1. clean ruthenium (0001) surface, reaction [C6H4N3]H* + Hf(NMe2)4 → [C6H4N3]Hf(NMe2)3* + HNMe2 (Hf(NMe2)4 = tetrakis(dimethylamido)hafnium) at a full inhibitor layer of benzotriazole (bound by benzotriazole → C6H5N3*; 1.9 per nm²), surface cell area 1.57 nm²: optB88-vdW//r²SCAN+rVV10 (remark: not checked against measurements; a higher saddle may lie on the way) transition-state energy relative to the separated reactants -0.82 eV, reaction barrier from the adsorbed state 0.47 eV
2. 4H-carborundum, Cl_C–O_i complex, polytype 4H, total charge Q = -1, local symmetry Cs: r²SCAN (remark: further local modes may be missing) mean O–Si distance (defect O to 2 Si neighbours) 1.697 Å, total magnetic moment (spin contribution) 0 Bohr magnetons